Calculated properties

Formula  Case  Method  Remark  Initial-state part of the As 3d shift (relative to the perfect crystal) [eV]
GaAs  As_Ga-Zn_Ga pair, charge +1, atom: As with 4 As at 2.47 to 2.49 Å, part of the defect  r²SCAN ΔSCF  such values missed their lab check; one k-point can split like atoms by about 0.3 eV  2.39